Simulation summary

DFT (PBEsol) predicts that FrYSe$_2$ (R$\bar{3}$m, no. 166) has an elastic Debye temperature of 202.1 K.